Within DFT (PBE), LiNaCs2SiO4 (P1) is found to have a ρ_calc of 3.983 g/cm3, an average nearest-neighbor distance of 2.067 Å, a cell parameter a of 5.884 Å, a lattice parameter b of 6.047 Å, a unit cell dimension c of 9.336 Å and a mean nearest-neighbour (NN) distance of lithium for a coordination number of 4 of 2.090 Å.

The point defect Zn(Fe) (next to 8 Co and 4 Fe) in Ni3Co2Fe5 (P4/mmm) (20% Zn) was studied in DFT (PBEsol), where its cell parameter a equals 2.499 Å, its unit cell dimension c equals 17.45 Å, its mean dopant-site bond length (CN = 12) equals 2.523 Å and its relative variation of the volume per atom equals 1.224 %.

The point defect Ag(Au) in AuPd (R-3m) (under +0.8% of biaxial strain in the (0001) plane ({111} on the underlying cubic axes), 1 in 16) was studied in PET-MAD-S 1.6 (machine-learned potential), where its energy of substitution equals -0.06 eV.

Within PET-MAD-S 1.6 (machine-learned potential), the (100) surface of KCuS2 (Cmcm) (5.4 Å film) is found to have a γ_surf of 0.23 J m⁻².

Within WC, the Ni2Fe3(0001) surface (R-3m) (8.1 Å film) is found to have an E_vac − EF of 3.41 eV.

Within DFT (PBEsol), the monoclinic hafnium dioxide(001) surface (7.8 Å film) (remark: doubtful: the cells may differ in a second way, such as a distortion that only some of them made, so their differences needn't come from the stated change) is found to have a CBM depth below vacuum of 3.02 eV. Experiment gives HfO2 (phase not stated) an electron affinity of 2.5 eV.

ordered Sn0.2Si0.3Ge0.5 (Imm2) was studied in AM05, where its ΔHf equals 0.06 eV atom⁻¹.

Within DFT (r2SCAN), a (0001)-oriented slab of silicon dioxide (SiO2) (about 7 Å thick) is found to have a calculated minimum direct energy gap of 4.128 eV.

Within DFT (PBEsol), the (11-20) surface plane of cadmium germanium nitride (CdGeN2) (P3m1) (9.8 Å film) is found to have a CBM depth below vacuum of 4.91 eV.

Within r2SCAN+rVV10, the point defect Sb(Se) (next to 2 Nb and 1 W) in MoW2NbSe8 (Pmm2) (6.25% Sb) (remark: doubtful: the average over energy may be far from the value at the Fermi level itself, and can even change the other way) is found to have a DOS within ~0.4 eV of EF of 0.257 states/eV per atom.

Within optB88-vdW, a neutral S vacancy in PbSnSSe (Pmm2) (32-atom cell, from the pure elements) (remark: doubtful: it includes the strain energy of another functional's geometry) is found to have a defect formation enthalpy ΔHf of 2.20 eV.

The point defect Ti(Mo)^{0} (site 1 of 2) in ReMo2TiS8 (Pmm2) (24-atom cell) was studied in PBE+D3(BJ), where its DOS within ~0.4 eV of EF equals 0.309 states/eV per atom.

the NiFeF4(010) surface (Cmmm) (6.7 Å film) was studied in DFT (PBEsol), where its E_vac − EF equals 5.46 eV.

The (010) surface plane of cerussite (lead(II) carbonate) (Pnma) (5.2 Å film) was studied in HSE06@PBE, where its calculated minimum direct energy gap equals 5.472 eV. When bulk PbCO3 (Pnma) is measured, the band gap is 4.4 eV.

the alpha-quartz germanium oxide(0001) surface (7.7 Å film) was studied in HSE06@PBE, where its CBM depth below vacuum equals 5.42 eV.

Within DFT (PBEsol), a neutral Si vacancy (site 2 of 2) in YSi2TaO8 (I-4m2) (36-atom cell) is found to have a calculated widest band gap in the vicinity of the Fermi level of 2.011 eV and a calculated occupied-unoccupied gap of 2.011 eV.